Calculated properties

optB88-vdW//r²SCAN+rVV10 gives HfCl4 adsorbed on a full inhibitor layer of CF3COOH (bound by CF3COOH + OH* → C2O2F3* + H2O; 4.2 per nm²) on OH-terminated amorphous HfO2 (6.7 OH nm⁻²) (1.19 nm² cell) (remark: not checked against measurements; one patch of a glass that a learned potential made) an energy change on adsorption of the intact molecule (negative if bound) of -0.65 eV. RPBE//r²SCAN+rVV10 gives H2 adsorbed on a full inhibitor layer of trimethoxy(phenyl)silane (bound by SiPh(OMe)3 → SiC8H11O2* + CH3O*; 1.1 per nm²) on bare TiN(100) (1.78 nm² cell) (remark: r2SCAN+rVV10 missed its lab check on layers' densities and losses) an energy change on adsorption of the intact molecule (negative if bound) of 0.01 eV.